First-principles data

amorphous In-Ga-Zn oxide (In:Ga:Zn = 5:1:3), In atom (bonded to 6 O at 2.12 to 2.48 Å), defect-free, quenched sample 2 by DFT-r2SCAN (remark: such values missed their lab check, which had only other elements; a learned potential made the glass) => ¹¹⁵In nuclear quadrupole coupling constant (C_Q) -158 MHz, asymmetry ηQ of the quadrupole coupling tensor 0.26
monoclinic HfO₂ [P2₁/c], H interstitial next to the H interstitial (Hᵢ–Hᵢ), net spin 1 μB at charge +1 and 0 μB at charge 0, in a metastable form at charge +1 by DD-r2SCAN (remark: one charge is never the lowest (negative U); one vibration describes it poorly; such values missed their lab check) => effective phonon energy ħΩ in charge state +1, along the +1/0 configuration coordinate 92 meV, Huang-Rhys parameter for charge state 0, from the relaxed geometry of charge state +1 51, effective phonon energy ħΩ in charge state 0, along the +1/0 configuration coordinate 92 meV
vacuum-separated ZrO₂ (110) slab containing 8 cation layers and constructed from the monoclinic structure (space group P21/c), with 1 NH3 taken up on each face per 39 Å² cell by r2SCAN+rVV10 (remark: not checked against measurements) => mean d(M–NH₃) for surface NH₃ bonded to 1 cation 2.37 Å, mean QTAIM charge of surface NH₃ with 1 nearest-neighbour cation 0.05 e, average metal–oxygen bond distance for surface O bonded to 2 cations 2.02 Å, average Bader charge of 2-fold coordinated surface O -1.28 e, average metal–oxygen bond distance for surface O bonded to 3 cations 2.12 Å, average Bader charge of 3-fold coordinated surface O -1.32 e
the reaction H2O* + I* → HI* + OH* on Al-terminated γ-TiAl(110) by harmonic transition-state theory on RPBE//rev-vdW-DF2 (remark: a lower minimum lies just before the saddle) => log10 of the forward rate constant in s⁻¹ at 200 °C, per site at unit coverages 5.3, log10 of the forward rate constant in s⁻¹ at 300 °C, per site at unit coverages 6.4, log10 of the forward rate constant in s⁻¹ at 400 °C, per site at unit coverages 7.1
β-Si3N4(0001) with 6.0 NH2 and 6.0 NH per nm², reaction N-GaMe2* + NH3 → N-GaMe(NH2)* + CH4 (co-reactant's ligand exchange; following N-H* + GaMe3 → N-GaMe2* + CH4; the grafted Ga is bonded to one N and one NH2 of the surface), 1.50 nm² cell by transition-state theory on HSE06-D3(BJ)//r2SCAN+rVV10 (remark: r2SCAN+rVV10 missed its lab check on barriers) => log10 of the rate constant in s⁻¹ from the adsorbed state at 300 °C 0.4, log10 of the rate constant in s⁻¹ from the adsorbed state at 400 °C 2.4
iPrOH adsorbed on bare α-Al2O3(0001), coverage 0.73 per nm², intact by rev-vdW-DF2//r2SCAN+rVV10 => adsorption energy (negative if bound) -1.64 eV
a-InGaZnO₄ (6.9 OH/nm²), C atom (bonded to 2 H, O and C; one of 4 alike) of intact adsorbed Si(OEt)4, coverage 0.86 per nm² by HSE06 ΔSCF on r2SCAN+rVV10 geometries (remark: its lab check passed, but had no case like this; one small patch, and a learned potential made the glass; the surface is metastable, as it has a lower form; partly dissociated, with a bond stretched by over 18%; a bond of the surface opens) => C 1s core ionization energy (relative to the vacuum level of the surface with no adsorbate, calibrated using one experimental peak) 291.03 eV
the gas-phase ion-pair formation e⁻ + Mo(CO)2(PH3) → Mo(CO)2⁻ + PH3⁺ + e⁻ by ωB97M-V//ωB97X-D3(BJ) (remark: not checked against measurements) => Eth (thermochemical, 0 K) 10.52 eV
a-SiC:H (42 at.% H, Si₄₀C₄₄H₆₀), one Kr atom, at one cell's bottleneck, centred 1.53 Å from the nearest atom of the undisturbed glass, closest contact Kr to H 2.46 Å by transition-state theory on r2SCAN+rVV10 (remark: not checked against measurements; the glass is a bond-switching model; uncertain by an order of magnitude or more; a real film may be far more permeable) => common logarithm of that cell's permeation coefficient in mol/(m s Pa) for a dilute gas at 25 °C -42.6, common logarithm of that cell's permeation coefficient in mol/(m s Pa) for a dilute gas at 200 °C -32.1, common logarithm of that cell's permeation coefficient in mol/(m s Pa) for a dilute gas at 400 °C -26.8
a vacancy of W in amorphous Ru46W28N26, mean over sites by RPBE on r2SCAN geometries (remark: not checked against measurements; a learned potential made the glass; only 2 sites gave a value; sites were chosen for an easy hop of the host's atom) => vacancy migration energy by exchange with an adjacent W atom 1.31 eV
gas-phase reaction CH3C(CH3)2CH3 → CH3C(CH2)(CH3)CH3 + H by rev-vdW-DF2//PBE0-D3(BJ) (remark: not checked against measurements) => enthalpy of reaction at 298 K 425.3 kJ/mol
the reaction CH3OH* → CH3* + OH* on Co(0001) by RPBE//rev-vdW-DF2 (remark: the path may rise further; a lower path, on which other bonds change too, may exist; only an estimate, as no saddle converged) => forward barrier Ea,fwd, referenced to the adsorbed reactant 1.22 eV, ETS relative to the gas-phase reactant 1.22 eV
gaseous WO2(NEtMe)2⁺, doublet, cation of: bis(ethylmethylamido)dioxotungsten by ωB97X-D3(BJ) => lowest Hirshfeld spin population on one ethylmethylamido ligand 0.18, highest Hirshfeld spin population on one ethylmethylamido ligand 0.87
an isolated pair of neutral O and Xe atoms, lowest electronic state found, relative to the separate atoms by scalar-relativistic ωB97M-V (remark: not checked against measurements) => interaction potential at an internuclear distance of 0.2 Å 7905.9 eV, interaction potential at an internuclear distance of 0.25 Å 4874.2 eV, interaction potential at an internuclear distance of 0.3 Å 3218.4 eV, interaction potential at an internuclear distance of 0.35 Å 2244.1 eV, interaction potential at an internuclear distance of 0.4 Å 1613.9 eV, interaction potential at an internuclear distance of 0.45 Å 1175.0 eV
the transition state of the gas-phase reaction RuCp2 + SiCl(OSiH3)3 → RuCpCl + Si(OSiH3)3(cyclo[CHCHCHCHCH]), singlet path; second reactant: a molecular model of a chloride; surface modeled: silica by ωB97X-D3(BJ) => Si-C distance (forming bond) 1.93 Å, Mayer bond order between the bond-forming Si and C atoms 0.86
gaseous SO2(OH), name: hydroxodioxosulfur by ωB97M-V without VV10//ωB97X-D3(BJ) (remark: not checked against measurements) => isotropic static electronic polarizability 4.92 Å³